Simulation summary

Q: What does r²SCAN (VASP, on a learned potential's structure, cutoff ev: 450, mesh ang: 32, semicore: True) give for the Mo Σ3(111) grain boundary with N substituted at the loose site?
A: The GB segregation energy E_seg per defect is -2.21 eV and the GB energy is 0.0300 J/m^2.

Q: What does HSE06 (VASP) give for chemisorbed O on 1 ML Rh/Au(111) strained by +1%?
A: The O adsorption energy at 1/4 ML coverage is -3.43 eV, the adsorption energy E_ads of the O added between 1/4 and 1/2 ML is -2.59 eV and the work function change at 1/4 ML is -0.03 eV.

Task: estimate the r2SCAN meta-GGA result for a Σ9(114) grain boundary in Cu, second form, with S for its roomy atom.
Answer: GB excess volume 0.845 Å and specific resistance γR 0.438 fΩ m²

Q: What does kinetic Monte Carlo on r²SCAN (VASP) give for oxygen on Pd(111), after 1 L of O2 at 450 K?
A: The O coverage is 0.03 ML.

Q: What does r²SCAN (VASP, relaxed) give for Si0.5Ge0.5 contacted by amorphous Ti0.50(Si,Ge)0.50 (sample 4) with Ga in place of Ge at site 3 of plane 5 (neighboring atoms: 1 Ge, 3 Si)?
A: The energy of segregation from the bulk is -0.26 eV, the change in electron barrier height (ΔΦB,n) is 0.757 eV and the ΔV on dopant incorporation is -1.98 Å3.

Task: estimate the PET-MAD (a learned potential) result for atomic oxygen on a -3% strained V(110) surface.
Answer: O adsorption energy at 1/4 ML coverage -6.42 eV, adsorption energy E_ads of the O added between 1/4 and 1/2 ML -5.48 eV, O adsorption energy (θ = 1/2 → 1 ML) -4.36 eV and ν⊥(O) at 1/4 ML 548 1/cm

Task: estimate the r2SCAN meta-GGA result for a Σ13(510) boundary in molybdenum with carbon occupying interstice 1 and oxygen replacing the host atom at the loose site.
Answer: GB segregation energy E_seg per defect -1.67 eV, GB energy -0.15 J/m^2, GB excess volume 1.44 Å and specific resistance γR 1.954 fΩ m²

Task: estimate the r2SCAN meta-GGA result for a Σ = 3 (111) boundary in rhodium with one P_Rh (large-volume site) and one Si_Rh (small-volume site) per 2× cell.
Answer: GB excess volume 1.79 Å and specific resistance γR 1.158 fΩ m²

Task: estimate the r²SCAN (CP2K, on a learned potential's structure, mesh ang: 28, transmission mesh ang: 130) result for a Σ3(111) grain boundary in Mo with O for its tight atom.
Answer: specific resistance γR 1.045 fΩ m²

Task: estimate the HSE06 (VASP, on relaxed structures) result for Si hopping along O-Si⁴⁺-O at a Si(110)/SiO2 interface, model B (around 6: Si-O-Si 129° and 150°).
Answer: formation energy referenced to the atom in crystalline Si 3.09 eV

Q: What does r2SCAN meta-GGA give for the O-doped Cu Σ9(114) grain boundary (interstitial site 1)?
A: The GB segregation energy E_seg per defect is -0.72 eV, the GB energy is 0.31 J/m^2, the GB excess volume is 0.486 Å and the specific resistance γR is 0.419 fΩ m².

Q: What does r2SCAN meta-GGA give for a Σ3(112) boundary in molybdenum with one atom removed from the tightest site per 4-fold cell?
A: The GB segregation energy E_seg per defect is -0.534 eV, the GB energy is 1.499 J/m^2 and the GB excess volume is 0.297 Å.

Task: estimate the r²SCAN (VASP, on a learned potential's structure, cutoff ev: 450, mesh ang: 32) result for a Σ19(331) grain boundary in Ir with O in hole 1.
Answer: GB segregation energy E_seg per defect -1.63 eV and GB energy -0.17 J/m^2

Q: What does HSE06 + spin-orbit coupling give for Se for Si in plane 1 (site 5, with 3 Ti and 2 Si as neighbours) at a contact of amorphous Ti0.50Si0.50 on Si, wide sample 4?
A: The energy of segregation from the bulk is -2.12 eV and the change in electron barrier height (ΔΦB,n) is -0.028 eV.

Q: What does LDA (SIESTA, relaxed, basis: double-ζ polarised, mesh ang: 32, transmission mesh ang: 130) give for Co Σ11(113) GB + B (interstitial, site 1)?
A: The specific resistance γR is 0.467 fΩ m².

Q: What does r²SCAN (our DFT code, on a learned potential's structure, cutoff ev: 500, lead ang: 28, mesh ang: 40, transmission mesh ang: 130) give for a Σ3 (110) twist boundary in tungsten with oxygen replacing the host atom at the compressed site?
A: The specific resistance γR is 1.773 fΩ m².